Simulation summary

compound & theory & remark & standard deviation over sites of the reaction energy per H for filling the vacancy from H₂ gas, charge state 0 empty and +1 filled, Fermi level at the CBM [eV] & standard deviation over sites of the reaction energy per H for filling the vacancy from H₂ gas, charge state +2 empty and +1 filled, Fermi level at the CBM [eV] \\
\hline
V_OH defect (one H inside an O vacancy) in a-In-W-Zn-O with In:W:Zn = 3:1:2 & HSE06 (relaxed in HSE06) & a learned potential made the glass; not checked against measurements & 0.30 & 0.54 \\